crystal  symmetry  functional  remark  magnetic moment [μB/atom]
SmBiMoO5  P4/mmm  r2SCAN+rVV10  4f moments left out  0.00
BaLaNb2O7  Imma  r²SCAN  -  0.09
Co5Pd3  P4/mmm  r²SCAN  the magnetic order is undecided  1.32
MgPdTe  P-43m  r2SCAN+rVV10  -  0.00